DFT results

Within r²SCAN, Ir3Mg2MnNb2 (Pn-3m, No. 224) is found to have a formation energy of -0.43 eV per atom.
Within r²SCAN, BaSrCrRuO6 (P63mc) is found to have a density of 6.14 g/cm³ and a cohesive energy of 5.47 eV/atom.
SnAs2Te4 (R-3m) was studied in r2SCAN+rVV10, where its bulk modulus equals 36 GPa.
Within r²SCAN, FePd14Ti5 (P4/m, No. 83) is found to have a formation energy of -0.60 eV per atom.
Within HSE06 fit to orders, Monte Carlo, Ni3Cr4NbO12 (P1) (transition: Curie) is found to have a Curie temperature by the fit to orders in HSE06 of 136 K.
Within r²SCAN, B22C7 (P1, No. 1) is found to have a shear modulus of 245 GPa and a Young's modulus of 556 GPa.
Within r2SCAN+DMFT at 600 K with a fixed double counting, Mo3N2 (R-3m, No. 166) is found to have a magnetic ions' share of the states at the poorer edge of the gap by DMFT, taken as 0 if there is no gap or a wide band sets it of 0.00 %.
Ba3F4P2 (P4/mmm, No. 123) was studied in r²SCAN, where its theoretical band gap equals 0.00 eV.
Within r²SCAN, AgO5TiV (P-1, No. 2) is found to have a formation energy of -2.38 eV per atom.
Within r2SCAN+rVV10, CrIPo (P21/m, No. 11) is found to have a formation energy of -0.42 eV per atom.
Cu5InSe4 (P-4, No. 81) was studied in r2SCAN+rVV10, where its theoretical band gap equals 0.00 eV.
Within HSE06, (ClO2)Sc4Ge4OF27 (P1) is found to have a theoretical band gap of 2.75 eV.